Calculated properties

compound & symmetry & system & theory & remark & result \\
\hline
TmS2 & P4/nmm & - & r2SCAN+rVV10 & 4f moments left out & net spin moment 0.00 μB per atom \\
rock salt lanthanum monoxide & - & - & Meep, on r2SCAN & - & wire-grid polarizer extinction ratio at 248 nm 2.4 dB; TM transmittance of the wire-grid polarizer at 248 nm 76 % \\
AgZnIn4 & P4/nbm & - & r²SCAN & - & energy width of the hyperbolic regime 0.00 eV; C*ab 1; lightness L* 94; a* 1; color coordinate b* 1; lowest principal plasma energy 7.60 eV \\
DyBi₂O₄Cl & P4/mmm & gap: G0W0, wavelength: 193, period: 100, width: 30, height: 150 & r2SCAN with the gap of G0W0@r2SCAN, with independent particles & - & n (film, λ = 193 nm) 2.95; film k at 193 nm 1.04 \\